Simulation summary

When an O atom (bonded to 3 In and 1 Ga; 3.88 Å from the defect) at an O vacancy with one H 4.3 Å away (charge -1; as H on metal; the missing O was bonded to 2 In and 1 Ga; the metals nearest to the vacant site are In at 1.8 Å, In at 2.0 Å, In at 2.2 Å, In at 2.3 Å and In at 3.8 Å) in amorphous In-Ga oxide (In:Ga = 2:1) is calculated with LAK on r2SCAN geometries (remark: such values missed their lab check; a learned potential made the glass; it may ionize in a larger cell; metals trap two of the electrons, and in HSE06 such forms are almost never as stable as charge +1), the nuclear quadrupole coupling constant C_Q of ¹⁷O is 1.94 MHz.
When a shorted capacitor of wurtzite AlN (0001) between O-ended RuO2(101) electrodes (8 cation planes thick, rutile RuO2 strained to fit the film, single domain, polarized from bottom to top, with one N moved from the film's outermost layer into the electrode at the bottom interface, one per 50 Å², neutral cell, planes counted from the interface that the polarization points away from) is calculated with r2SCAN+rVV10 (remark: not checked against measurements; an electrode reconstructed; the vacancy moved or changed its form; the defect may be spread over several sites), the change in band position relative to the Fermi level in cation plane 1 on introducing the defect is 0.41 eV, the change in band position relative to the Fermi level in cation plane 2 on introducing the defect is 0.36 eV, the change in band position relative to the Fermi level in cation plane 3 on introducing the defect is 0.30 eV, the change in band position relative to the Fermi level in cation plane 4 on introducing the defect is 0.24 eV, the change in band position relative to the Fermi level in cation plane 5 on introducing the defect is 0.18 eV and the change in band position relative to the Fermi level in cation plane 6 on introducing the defect is 0.12 eV.
We ran r2SCAN+rVV10//rev-vdW-DF2 on the elementary step Si2H6* → SiH3SiH2* + H* on Si-covered Ru(10-15) with 5.9 preadsorbed Si atoms per nm² (1.35 nm² cell) (remark: the same calculation in rev-vdW-DF2 missed its lab check on clean surfaces' barriers) and found that its apparent activation energy relative to the gas-phase reactant is -3.80 eV.
When SnSSe (Se-Sn-S from the top) on HfSe2 in the AbC BcA stacking (sites lettered from the bottom, anions in capitals, strained to a common lattice) is calculated with rev-vdW-DF2 (remark: not checked against measurements), the calculated electronic band gap is 0.2 eV.
When HF-covered hexagonal La2O3(0001) (11.6 HF per nm², starting from the bare surface) (1.20 nm² cell) is calculated with r2SCAN+rVV10 (remark: a rebuilt layer, which a real surface needn't reach), the change in vacuum level on surface modification, aligned to the potential in the slab interior is -0.38 eV.
We ran r2SCAN+rVV10 on initially bare GaAs(110), after adsorbing 4.4 O per nm² (1.35 nm² cell) (remark: a rebuilt layer, which a real surface needn't reach; this method missed its lab check on level shifts) and found that its vacuum-referenced VBM of the slab's upper half is -5.27 eV and its LUMO level of the upper half of the slab relative to vacuum is -3.86 eV.
When vacancy-trapped iodine in Al (Fm-3m) is calculated with PBEsol on rescaled r2SCAN geometries (remark: not checked against measurements; the small cell strains the interstitial, raising its energy), the log10 of the vacancy concentration per host atom required to trap 50% of the I at 100 °C is -47.6, the log10 of the vacancy concentration per host atom required to trap 50% of the I at 400 °C is -25.9 and the log10 of the vacancy concentration per host atom required to trap 50% of the I at 800 °C is -15.8.
We ran HSE06//r2SCAN+rVV10 on initially bare α-Al2O3(1-102), after replacing 1.6 O per nm² by 2 Cl each (1.22 nm² cell) (remark: a rebuilt layer, which a real surface needn't reach) and found that its vacuum-referenced VBM of the slab's upper half is -8.35 eV and its LUMO level of the upper half of the slab relative to vacuum is -2.20 eV.
When the reaction AlH2(iPr-amd)* → AlH2* + iPr-amd* on Al/Cu-terminated θ-CuAl2(101) (iPr-amd: N,N'-diisopropylacetamidinate) is calculated with r2SCAN+rVV10//rev-vdW-DF2 (remark: the same calculation in rev-vdW-DF2 missed its lab check), the intrinsic activation energy of the surface step, from the adsorbed reactant is 1.15 eV and the apparent activation energy relative to the gas-phase reactant is -0.65 eV.
When the rupture of the Sc–O linkage of Sc(OH)2(H2O)–OSi(OH)3 (a molecular model of scandium silicate) on reaction with H3PO4 in water (3 further explicit waters, etchant at 1 mol/L, a path on which the metal first binds the new group) is calculated with LC-ωPBE-D3(BJ)/SMD//B3LYP-D4 (remark: this method missed its lab check; includes the metal's uptake of water; the metal may hold too few waters; forms with a further bridge, which can be much lower, were left out), the G_rel of the product complex (25 °C, reference: infinitely separated reactants) is -84.8 kJ/mol.
When iridium diffusion via vacancies in Al1 Sc1 (Pm-3m) (on Al's site, paired with a vacancy of Al, rich limits set by the pure elements or spontaneous vacancies, ignoring other compounds) is calculated with optB86b-vdW on r2SCAN geometries (remark: the same calculation in r2SCAN missed its lab check; the whole cell distorts, so it may depend on the cell's size; an upper bound; diffusion in real samples may be far faster), the Ea for diffusion, equilibrium cv, Sc-rich is 2.82 eV and the Ea for diffusion, equilibrium cv, Al-rich is 3.77 eV.
When an O atom (bonded to 4 In; 3.54 Å from the defect) at an O vacancy (charge +2; the missing O was bonded to 4 In; nearest metals In at 2.4 Å, In at 2.4 Å, In at 2.6 Å, In at 2.7 Å and In at 3.6 Å) in amorphous InZnO_x (In/Zn = 5/1) is calculated with HSE06 on r2SCAN geometries (remark: such values missed their lab check; a learned potential made the glass), the nuclear quadrupole coupling constant C_Q of ¹⁷O is 2.59 MHz.
When Al1 Sb1 (F-43m) (in tension along [100], other stresses relaxed) is calculated with r2SCAN, the d(Al–Sb) of the most stretched bond at tensile strain ε = 12.5% is 2.736 angstrom, the d(Al–Sb) of the most stretched bond at tensile strain ε = 15% is 2.754 angstrom, the d(Al–Sb) of the most stretched bond at tensile strain ε = 17.5% is 2.773 angstrom, the d(Al–Sb) of the most stretched bond at tensile strain ε = 20% is 2.794 angstrom, the d(Al–Sb) of the most stretched bond at tensile strain ε = 22.5% is 2.815 angstrom and the d(Al–Sb) of the most stretched bond at tensile strain ε = 25% is 2.837 angstrom.
We ran PBEsol ΔSCF on r2SCAN+rVV10 geometries on a C atom (bonded to 2 O, and to O and Hf of the surface) of intact adsorbed CO2 on bare monoclinic HfO2(001) (coverage 0.95 per nm²) (remark: its lab check passed, but had no case like this; the surface is metastable, as it has a lower form; less sure, as electrons probably drifted into a level that the hole pulls down) and found that its C 1s BE (vs. E_vac of the adsorbate-free surface, one-point calibration to experiment) is 295.59 eV.
We ran HSE06 (relaxed in HSE06) + transition-state theory with r2SCAN prefactors on interstitial O in amorphous In-Ga-Zn oxide (In:Ga:Zn = 4:2:3) (mean over sites) (remark: a learned potential made the glass; not checked against measurements; it may sooner change its charge at some sites; a lower hop is often missed) and found that its log10(rate/s⁻¹) of the lowest-barrier onward hop of the spare oxide ion, q = -2, T = 100 °C is 4.4, its log10(rate/s⁻¹) of the lowest-barrier onward hop of the spare oxide ion, q = -2, T = 250 °C is 6.9 and its log10(rate/s⁻¹) of the lowest-barrier onward hop of the spare oxide ion, q = -2, T = 400 °C is 8.2.
When the reaction Al(NMe2)3* → Al vacancy + Al(NMe2)3(g) at a top Al atom (originally bonded to 6 F) on α-AlF3(01-12) at its sixfold-coordinated site (1.92 nm² cell) is calculated with ωB97M-V//r2SCAN+rVV10 (remark: not checked against measurements), the energy required for desorption of the etch product is 5.12 eV.
We ran r2SCAN+rVV10//rev-vdW-DF2 on SiH2Cl adsorbed at 1.3 iPr-amd nm⁻² precoverage on the Si-terminated CoSi2(111) surface (1.49 nm² cell, iPr-amd: N,N'-diisopropylacetamidinate) (remark: the same calculation in rev-vdW-DF2 missed its lab check on clean surfaces; the clean surface's cell may differ in width) and found that its change in adsorbate binding energy from the clean surface (positive = weakened, negative = strengthened) is -0.13 eV.
We ran LAK on r2SCAN geometries on R3m InGaZnO4 with W substituted for 6.25% of the Ga atoms (7.7×10²⁰ cm⁻³) (crystal with Ga and Zn in separate layers, periodic array of neutral dopants, at the undoped r2SCAN lattice, site symmetry 3m, no spin-orbit coupling) (remark: not checked against measurements; another form is close in energy, and other methods may prefer it) and found that its ⟨E⟩ − E_VBM of the lowest minority-spin W d conduction-band level is 4.47 eV, its lower band edge of the lowest minority-channel W d resonance in the conduction band with respect to the VBM is 4.43 eV, its top of the lowest minority-spin W d level in the conduction band above the valence band edge is 4.52 eV, its filling of the lowest minority-spin tungsten d level in the conduction band is 0.0 % and its localization on W of the lowest minority-spin W d level in the CB is 58 %.
When an O atom (bonded to 2 In and 1 Ga; 3.20 Å from the defect) at interstitial H (charge +1; as a hydroxyl; nearest metals In at 2.6 Å, In at 2.6 Å, In at 3.0 Å, In at 3.4 Å and In at 3.4 Å) in amorphous In-Ga oxide (In:Ga = 1:1) is calculated with r2SCAN (remark: not checked against measurements; a learned potential made the glass; without the cell's charged background, about 0.2 eV higher per unit of positive charge; with the core hole its sign may differ), the O 1s binding energy shift in the initial-state approximation, relative to the O mean in the pristine film is -0.05 eV and the initial-state ΔBE(O 1s) vs. the same atom without the defect is 0.12 eV.
When a substrate-free ultrathin film of anatase-type TiO2 (parent space group I41/amd, (101) orientation, 6 cation layers) (2×1 cell, bare, doped with 2 Y for Ti and 1 O vacancy per 39 Å² cell, dopants in the second cation layer) is calculated with one-shot HSE06 on r2SCAN+rVV10 orbitals and geometries (remark: not checked against measurements; one-shot gaps come out too wide in this compound; the k-mesh can miss a band edge), the electron affinity χ on the dopant side is 3.66 eV, the E_vac − E_CBM at the far surface is 4.13 eV and the calculated electronic band gap (counting any surface states) is 4.3 eV.
We ran ωB97M-V/SMD//B3LYP-D4 on OH⁻-mediated Si–N bond scission in the SiCN model cluster SiF3-NHSi(CH3)3 in water (3 further explicit waters, etchant at 1 mol/L, associative path) (remark: this method missed its lab check; another path, with a much lower barrier, may be taken instead; ωB97M-V's Si-N barriers are far below those from measured etch rates) and found that its gas-phase electronic component of the free-energy barrier at 25 °C is 103.4 kJ/mol, its solvation contribution to the Gibbs free energy of activation (implicit solvent, 25 °C) is -42.7 kJ/mol, its ZPE contribution to ΔG‡ at 25 °C is -11.2 kJ/mol, its thermal enthalpy contribution to the Gibbs free energy of activation at 25 °C is -2.8 kJ/mol and its −TΔS‡ at 25 °C is 5.6 kJ/mol.
We ran PBE0-D3(BJ)//ωB97X-D3(BJ) on the gas-phase dissociation V(O)Et3 → VEt3 + O (remark: not checked against measurements) and found that its bond dissociation energy at 0 K is 6.25 eV.
When a Ta monomer on Mo(211) is calculated with transition-state theory on r2SCAN+rVV10 (remark: this method missed its lab check on barriers; the slab's magnetism may be an artefact), the per-path rate constant for hopping in the direction with the second-lowest barrier at 25 °C is 6.9e-36 s⁻¹, the per-path rate constant for hopping in the direction with the second-lowest barrier at 100 °C is 2.4e-26 s⁻¹, the per-path rate constant for hopping in the direction with the second-lowest barrier at 250 °C is 1.9e-15 s⁻¹ and the per-path rate constant for hopping in the direction with the second-lowest barrier at 400 °C is 2e-09 s⁻¹.
When an O atom (neighbours Ga at 1.94 Å (which has 4 O), Ga at 2.12 Å (5 O), In at 2.15 Å (6 O), In at 2.30 Å (4 O); 2.18 Å from the defect) at an O vacancy with one H 3.5 Å away (charge -1; as H on metal; the missing O was bonded to 1 In and 2 Ga; the metals nearest to the vacant site are In at 1.5 Å, Ga at 1.7 Å, In at 2.6 Å, Ga at 2.9 Å and Ga at 3.2 Å) in amorphous indium gallium zinc oxide with an atomic ratio of In:Ga:Zn = 1:2:1 is calculated with HSE06 ΔSCF on r2SCAN geometries (remark: not checked against measurements; a learned potential made the glass; metals trap two of the electrons, and in HSE06 such forms are almost never as stable as charge +1; without the cell's charged background, about 0.2 eV higher per unit of positive charge), the core-electron binding energy shift ΔCEBE of O 1s from the O mean in the defect-free film is -1.31 eV.